Sc3HfRu4 (space group R-3m) by DFT (r2SCAN) -> ε$_2$^inter(3 eV) 13, ε$_2$^inter(5 eV) 13
NbCo$_4$Ag (space group F-43m, no. 216) by DFT (r2SCAN) -> ε$_2$^inter(3 eV) 19, ε$_2$^inter(5 eV) 8.6
Ag$_5$Sb (space group C2/m, no. 12) by DFT (r2SCAN) -> ε$_2$^inter(0.5 eV) 29, ε$_2$^inter(0.75 eV) 38, ε$_2$^inter(1 eV) 48, ε$_2$^inter(1.25 eV) 33, ε$_2$^inter(1.5 eV) 28, ε$_2$^inter(2 eV) 19
CaMg2Zn (space group Cmcm) by DFT (r2SCAN) -> ε$_2$^inter(0.5 eV) 60, ε$_2$^inter(0.75 eV) 49, ε$_2$^inter(1 eV) 27, ε$_2$^inter(1.25 eV) 29, ε$_2$^inter(1.5 eV) 25, ε$_2$^inter(2 eV) 19
Ta$_2$Co$_3$P (space group P6$_3$/mmc, no. 194) by DFT (r2SCAN) -> ε$_2$^inter(0.5 eV) 80, ε$_2$^inter(0.75 eV) 59, ε$_2$^inter(1 eV) 44, ε$_2$^inter(1.25 eV) 42, ε$_2$^inter(1.5 eV) 36, ε$_2$^inter(2 eV) 21
Sr$_4$YTe$_5$ (space group I4/m, no. 87) by r2SCAN+rVV10 -> ε$_2$^inter(0.5 eV) 2.4, ε$_2$^inter(0.75 eV) 1.7, ε$_2$^inter(1 eV) 0.89, ε$_2$^inter(1.25 eV) 0.61, ε$_2$^inter(1.5 eV) 0.48, ε$_2$^inter(2 eV) 0.33
Sr$_2$AlSn$_3$ (space group Cm, no. 8) by DFT (r2SCAN) -> ε$_2$^inter(3 eV) 16, ε$_2$^inter(5 eV) 4.6
YMg$_2$Ag$_2$ (space group P-3m1, no. 164) by DFT (r2SCAN) -> ε$_2$^inter(3 eV) 8.7, ε$_2$^inter(5 eV) 3.8
La3Ni2P2N3 (space group I4/mmm) by DFT (r2SCAN) -> ε$_2$^inter(3 eV) 8.0, ε$_2$^inter(5 eV) 5.3
YInGe$_2$ (space group P4/mmm, no. 123) by DFT (r2SCAN) -> ε$_2$^inter(0.5 eV) 71, ε$_2$^inter(0.75 eV) 53, ε$_2$^inter(1 eV) 39, ε$_2$^inter(1.25 eV) 38, ε$_2$^inter(1.5 eV) 27, ε$_2$^inter(2 eV) 16
Pd$_7$InGa$_2$ (space group I4/mmm, no. 139) by DFT (r2SCAN) -> ε$_2$^inter(0.5 eV) 58, ε$_2$^inter(0.75 eV) 56, ε$_2$^inter(1 eV) 51, ε$_2$^inter(1.25 eV) 28, ε$_2$^inter(1.5 eV) 24, ε$_2$^inter(2 eV) 20
Ca$_2$Zn$_3$Ga$_4$Al (space group P-4m2, no. 115) by DFT (r2SCAN) -> ε$_2$^inter(3 eV) 21, ε$_2$^inter(5 eV) 5.6